Simulation summary

δ-Ni$_{2}$Si(101)/rhombohedral MoS$_{2}$(0001) stack | r2SCAN+rVV10 (remark: this method failed a lab check: work of separation) | work of separation: 1.12 J/m²
TiSi$_{2}$(111) (Fddd)/orthorhombic CoGe$_{2}$(111) stack | r2SCAN+rVV10 | work of separation: 2.27 J/m² | shortest distance across: 2.10 Å | contact potential: -0.08 eV